{"formula": "C14H12N4S2F2(010)", "sg": "P-1, no. 2", "xc": "r²SCAN+rVV10", "specific surface energy [J/m^2]": 0.1}
{"formula": "intermetallic DyPd15Sn4(112)", "sg": "P4/mmm, no. 123", "xc": "r²SCAN", "specific surface energy [J/m^2]": 1.5}